Calculated properties

Q: What does r2SCAN+rVV10 give for tetragonal (P42/nmc) HfO2 co-doped with 12.5 at.% Al and 6.25 at.% W (cation basis) (stress-free, one quasi-random Hf26Al4W2O64 cell) (remark: the tetragonal cell is distorted, and is tetragonal only on average)?
A: The effective coordination number around Al is 4.5, the average bond length l_av of Al is 1.846 angstrom, the effective coordination number around Hf is 6.4, the average bond length l_av of Hf is 2.121 angstrom, the effective coordination number around W is 5.3 and the average bond length l_av of W is 1.898 angstrom.

Q: What does r2SCAN+rVV10 give for B1-phase AlN with Zn occupying 16.7% and Ge occupying 16.7% of cation sites (stress-free, one quasi-random Al32Zn8Ge8N48 cell)?
A: The effective coordination number around Al is 5.9, the average bond length l_av of Al is 2.036 angstrom, the effective coordination number around Ge is 5.9, the average bond length l_av of Ge is 2.012 angstrom, the effective coordination number around Zn is 5.9 and the average bond length l_av of Zn is 2.131 angstrom.

Task: estimate the r2SCAN+rVV10 result for AlN with dual cation substitution by Ga (12.5%) and Gd (12.5%) in the layered-hexagonal (h-BN-type) phase, layers held planar (stress-free, one quasi-random Al36Ga6Gd6N48 cell).
Answer: effective coordination number around Al 4.3, average bond length l_av of Al 1.951 angstrom, effective coordination number around Gd 4.8, average bond length l_av of Gd 2.241 angstrom, effective coordination number around Ga 4.4 and average bond length l_av of Ga 2.020 angstrom

Task: estimate the r2SCAN+rVV10 result for O-doped layered hexagonal AlN, held flat, with O on 6.25% of anion sites and 2.08% of cation sites vacant for compensation (clamped to the wurtzite phase's (0001) plane at 0% biaxial strain, Al47N45O3 cell).
Answer: effective coordination number around Al 3.6, average bond length l_av of Al 1.821 angstrom, effective coordination number around N 3.6, average bond length l_av of N 1.824 angstrom, effective coordination number around O 2.3 and average bond length l_av of O 1.772 angstrom

Task: estimate the r2SCAN+rVV10 result for zinc blende AlN with Sr on 12.5% of the cation sites and Sn on 12.5% of the cation sites (stress-free, one quasi-random Al36Sr6Sn6N48 cell).
Answer: effective coordination number around Al 3.9, average bond length l_av of Al 1.912 angstrom, effective coordination number around Sn 4.0, average bond length l_av of Sn 2.065 angstrom, effective coordination number around Sr 4.0 and average bond length l_av of Sr 2.376 angstrom

Task: estimate the r2SCAN+rVV10 result for Al/Ta-codoped HfO2 in the antipolar Pbca phase, 6.25 cation% Al and 6.25 cation% Ta (clamped to the polar phase's (001) plane at +2% biaxial strain, in its own lowest orientation, one quasi-random Hf28Al2Ta2O64 cell).
Answer: effective coordination number around Al 4.7, average bond length l_av of Al 1.939 angstrom, effective coordination number around Hf 6.8, average bond length l_av of Hf 2.144 angstrom, effective coordination number around Ta 6.7 and average bond length l_av of Ta 2.056 angstrom

Q: What does r2SCAN+rVV10 give for cubic zinc-blende AlN with 16.7% of the cations substituted by Ga and 16.7% by Gd (stress-free, one quasi-random Al32Ga8Gd8N48 cell)?
A: The effective coordination number around Al is 4.0, the average bond length l_av of Al is 1.907 angstrom, the effective coordination number around Gd is 4.0, the average bond length l_av of Gd is 2.238 angstrom, the effective coordination number around Ga is 4.0 and the average bond length l_av of Ga is 1.968 angstrom.

Q: What does r2SCAN+rVV10 give for layered hexagonal (held flat) AlN with Mg on 16.7% of the cation sites and Hf on 16.7% of the cation sites (clamped to the wurtzite phase's (0001) plane at 0% biaxial strain, one quasi-random Al32Mg8Hf8N48 cell)?
A: The effective coordination number around Al is 3.5, the average bond length l_av of Al is 1.850 angstrom, the effective coordination number around Mg is 4.0, the average bond length l_av of Mg is 1.997 angstrom, the effective coordination number around Hf is 4.3 and the average bond length l_av of Hf is 2.029 angstrom.

Q: What does r2SCAN+rVV10 give for vacancy-compensated Al-doped Pca2₁ ZrO2, Al on 12.5% of cation sites and vacancies on 3.12% of O sites (clamped to the polar phase's (001) plane at 0% biaxial strain, in its own lowest orientation, one quasi-random Zr28Al4O62 cell) (remark: the best-oriented polar phase is strongly distorted)?
A: The effective coordination number around Al is 5.1, the average bond length l_av of Al is 1.890 angstrom, the effective coordination number around Zr is 6.3, the average bond length l_av of Zr is 2.126 angstrom, the effective coordination number around O is 3.1 and the average bond length l_av of O is 2.088 angstrom.

Task: estimate the r2SCAN+rVV10 result for layered hexagonal (held flat) Al0.67Sc0.33N with Mg on 4.17% of the cation sites and Hf on 4.17% of the cation sites (stress-free, one quasi-random Al28Sc16Hf2Mg2N48 cell).
Answer: effective coordination number around Al 4.5, average bond length l_av of Al 1.981 angstrom, effective coordination number around Sc 4.8, average bond length l_av of Sc 2.115 angstrom, effective coordination number around Hf 4.9 and average bond length l_av of Hf 2.091 angstrom

Task: estimate the r2SCAN+rVV10 result for B1-phase AlN with Li occupying 4.17% and P occupying 4.17% of cation sites (stress-free, one quasi-random Al44Li2P2N48 cell).
Answer: effective coordination number around Al 5.8, average bond length l_av of Al 2.011 angstrom, effective coordination number around P 5.8, average bond length l_av of P 1.862 angstrom, effective coordination number around Li 6.0 and average bond length l_av of Li 2.107 angstrom

Task: estimate the r2SCAN+rVV10 result for layered hexagonal (held flat) AlN with Mg on 16.7% of the cation sites and Ti on 16.7% of the cation sites (clamped to the wurtzite phase's (0001) plane at +1% biaxial strain, one quasi-random Al32Mg8Ti8N48 cell).
Answer: effective coordination number around Al 3.8, average bond length l_av of Al 1.869 angstrom, effective coordination number around Mg 4.3, average bond length l_av of Mg 2.005 angstrom, effective coordination number around Ti 4.2 and average bond length l_av of Ti 1.921 angstrom